Calculated properties

With PBEsol+U+V (U and V by linear response), we obtain for Rb3CrO4 [P21] (element: Cr) an energy gap at the PBEsol+U+V level of 2.60 eV. With PBEsol+U+V (U and V by linear response), we obtain for CoB2O4 [I-4] an energy gap at the PBEsol+U+V level of 5.11 eV. Calculations on CoS2O7 [C2] with PBEsol+U+V (U and V by linear response) yield an energy gap at the PBEsol+U+V level of 5.38 eV. Calculations on ε-FeO(OH) [Pmn21] (element: Fe) with PBEsol+U+V (U and V by linear response) yield an energy gap at the PBEsol+U+V level of 2.74 eV. Calculations on ankerite (CaFe(CO3)2) with PBEsol+U+V (U and V by linear response) yield an energy gap at the PBEsol+U+V level of 4.54 eV. Calculations on MnTcO3 [R3c] (element: Tc) with PBEsol+U+V (U and V by linear response) yield an energy gap at the PBEsol+U+V level of 2.59 eV. Calculations on Sr2MnInO5 [Ima2] (element: Mn) with PBEsol+U+V (U and V by linear response) yield an energy gap at the PBEsol+U+V level of 1.85 eV.